DFT results

Compound	System	Theory	Remark	NQCC C_Q for ¹⁷O [MHz]
low-density amorphous InGaZnO₄ (5.24 g/cm³)	O atom (bonded to 1 Ga and 2 Zn; 3.06 Å from the defect) at interstitial H (charge -1; as H on metal; nearest metals Ga at 1.6 Å, Zn at 3.1 Å, Zn at 3.2 Å, Ga at 3.2 Å and Zn at 3.3 Å)	HSE06 on r2SCAN geometries	such values missed their lab check; a learned potential made the glass; usually not the lowest form at this charge	5.85